Formula & System & Method & Remark & Result \\
\hline
aqueous cleavage of the Ga-O bond of Ga(OH)2(H2O)-OZn(OH)(H2O)2 (a cluster model of an oxide of In, Ga, Zn or Sn, such as IGZO or ITO) by H2O2 (keeping its O-O bond) & 3 additional explicit H₂O, etchant at 1 mol L⁻¹, path starting with binding of the new group at the metal center & r2SCAN-D4/SMD//B3LYP-D4 & this method missed its lab check; the metal has fewer neighbors than in many solids, so may react far more easily than its film; the metal may hold too few waters; ωB97M-V's barriers on metals are below measured ones; forms with a further bridge, which can be much lower, were left out & Gibbs energy barrier at 25 °C (largest rise from the reactants or any minimum reached first) 36.7 kJ/mol; log10 of the Eyring rate per bond in s⁻¹ (25 °C, 1 mol/L of etchant) 6.4 \\
aqueous H$_{3}$PO$_{4}$ etching of the Si–O bond of Si(OH)$_{3}$-OC$_{2}$H$_{5}$ (cluster model of deposited SiO$_{2}$) & 3 added explicit waters, c(etchant) = 1 mol/L, associative path instead of the lowest path located & PBE0-D3(BJ)/SMD//B3LYP-D4 & this method missed its lab check & Gibbs energy barrier at 25 °C (largest rise from the reactants or any minimum reached first) 60.9 kJ/mol \\
aqueous cleavage of the Si-O bond of Si-OH at a corner of the cube Si8O12, whose other corners bear H (a cluster model of SiO2) by H3PO4 & 3 additional explicit H₂O, etchant at 1 mol L⁻¹, associative reaction path & PBE0-D3(BJ)/SMD//B3LYP-D4 & this method missed its lab check; a structure keeps a stray imaginary mode; the vibrations don't confirm a saddle & Gibbs energy barrier at 25 °C (largest rise from the reactants or any minimum reached first) 74.8 kJ/mol; log10 of the Eyring rate per bond in s⁻¹ (25 °C, 1 mol/L of etchant) -0.3 \\
cleavage of the In–N bond by H$_{3}$PO$_{4}$ in water for the InCl$_{2}$(H$_{2}$O)-NHIn(OH)$_{2}$(H$_{2}$O) cluster model of InN & 3 additional explicit H₂O, etchant at 1 mol L⁻¹, path starting with binding of the new group at the metal center & r2SCAN-D4/SMD//B3LYP-D4 & this method missed its lab check; the metal has fewer neighbors than in many solids, so may react far more easily than its film; the metal may hold too few waters; ωB97M-V's barriers on metals are below measured ones; forms with a further bridge, which can be much lower, were left out & Gibbs energy barrier at 25 °C (largest rise from the reactants or any minimum reached first) 68.9 kJ/mol; log10 of the Eyring rate per bond in s⁻¹ (25 °C, 1 mol/L of etchant) 0.7 \\
the aqueous cleavage of the Ga-Sb bond of Ga(OH)2(H2O)-SbH2 (a cluster model of GaSb) by HBr & 3 further explicit waters, etchant at 1 mol/L, its parts already together, a path on which the metal first binds the new group & r2SCAN-D4/SMD//B3LYP-D4 & this method missed its lab check; the metal has fewer neighbors than in many solids, so may react far more easily than its film; the metal may hold too few waters; ωB97M-V's barriers on metals are below measured ones & Gibbs energy barrier at 25 °C (largest rise from the reactants or any minimum reached first) 96.5 kJ/mol; log10 of the Eyring rate per bond in s⁻¹ (25 °C, 1 mol/L of preassociated etchant) -4.1 \\
reaction in which H$_{2}$O$_{2}$ oxidizes the Si-Si bond of the silicon model cluster SiH$_{2}$(SiH$_{3}$)-SiH$_{3}$ in water & 1 M etchant, 4 extra explicit solvent waters, competing path to the lowest found, oxidation in multiple steps & r2SCAN-D4/SMD//B3LYP-D4 & this method missed its lab check; a structure keeps a stray imaginary mode & Gibbs energy barrier at 25 °C (largest rise from the reactants or any minimum reached first) 91.1 kJ/mol \\
aqueous cleavage of the Si-F bond of Si(SiH3)3-F (a cluster model of silicon after a halogen's etch) by HO2⁻ (keeping its O-O bond) & 3 added explicit waters, c(etchant) = 1 mol/L, associative path instead of the lowest path located & r2SCAN-D4/SMD//B3LYP-D4 & this method missed its lab check; rough, as a constrained structure stands in for a saddle & Gibbs energy barrier at 25 °C (largest rise from the reactants or any minimum reached first) 29.1 kJ/mol \\
H$_{3}$PO$_{4}$-induced Si–O bond scission in Si(CH$_{3}$)F$_{2}$–OSiH$_{3}$ (low-k OSG cluster model) in water & 3 added explicit waters, c(etchant) = 1 mol/L, associative path instead of the lowest path located & PBE0-D3(BJ)/SMD//B3LYP-D4 & this method missed its lab check & Gibbs energy barrier at 25 °C (largest rise from the reactants or any minimum reached first) 64.9 kJ/mol \\
rupture by HF in an aqueous medium of the silicon-silicon bond in the Si(OH)$_{3}$-Si(GeH$_{3}$)$_{3}$ cluster used to model SiGe & 3 added explicit waters, c(etchant) = 1 mol/L, associative path instead of the lowest path located & LC-ωPBE-D3(BJ)/SMD//B3LYP-D4 & this method missed its lab check & Gibbs energy barrier at 25 °C (largest rise from the reactants or any minimum reached first) 82.3 kJ/mol \\
aqueous HO$_{2}$⁻ oxidizing the Si-Si bond of the silicon model cluster SiH$_{3}$-SiH$_{3}$ & 1 M etchant solution, multistep oxidation mechanism, no additional H₂O modeled explicitly & ωB97M-V/C-PCM//B3LYP-D4 & this method missed its lab check; with so few waters the barrier may be far off & Gibbs energy barrier at 25 °C (largest rise from the reactants or any minimum reached first) 38.3 kJ/mol; log10 of the Eyring rate per bond in s⁻¹ (25 °C, 1 mol/L of etchant) 6.1 \\
Si–N bond cleavage by aqueous H$_{2}$PO$_{4}$⁻ in the silicon nitride cluster model Si(NHSiH$_{3}$)(NH$_{2}$)$_{2}$-NH$_{2}$ & 3 additional explicit H₂O, etchant at 1 mol L⁻¹, associative reaction path & PBE0-D3(BJ)/SMD//B3LYP-D4 & this method missed its lab check; ωB97M-V's Si-N barriers are far below those from measured etch rates & Gibbs energy barrier at 25 °C (largest rise from the reactants or any minimum reached first) 25.6 kJ/mol; log10 of the Eyring rate per bond in s⁻¹ (25 °C, 1 mol/L of etchant) 8.3 \\
Si-H bond oxidation by H$_{2}$SO$_{5}$ in aqueous solution (Si cluster model Si(SiH$_{3}$)(OH)$_{2}$-H) & multi-step oxidation pathway, 3 extra explicit waters, 1 mol L⁻¹ pre-associated etchant & PBE0-D3(BJ)/SMD//B3LYP-D4 & this method missed its lab check & Gibbs energy barrier at 25 °C (largest rise from the reactants or any minimum reached first) 74.3 kJ/mol; log10 of the Eyring rate per bond in s⁻¹ (25 °C, 1 mol/L of preassociated etchant) -0.2 \\